Calculated properties

Q: What does DFT-r2SCAN give for V_O–F complex near the a-HfO2/a-In2O3 interface (6.5 Å deep in a-In2O3, measured from interface 1) (remark: one site in one model; a lower structure may be missing; not checked against measurements)?
A: The EB, positive when bound, relative to interstitial F 5.8 Å deep in amorphous In2O3, EF = E_VBM of amorphous In2O3 is 1.03 eV, the F binding energy relative to interstitial F 5.8 Å into a-In2O3, positive if bound, EF at midgap of a-In2O3 is 1.97 eV and the E_bind (> 0 if bound) relative to interstitial F 5.8 Å into amorphous In2O3, EF at CBM (a-In2O3) is 1.97 eV.